Crystal & System & Theory & Shortest bond from adsorbate N to surface W [Å] & Shortest hydrogen bond (N-H···O, from the adsorbate's H to the acceptor) [Å] & Largest change in N-H bond length on adsorption [Å] \\
\hline
NH$_{2}$(ads) on bare monoclinic-phase WO$_{3}$(001) & molecular adsorbate, areal density 0.92 nm⁻² & r²SCAN+rVV10 & 2.29 & 2.12 & -0.006 \\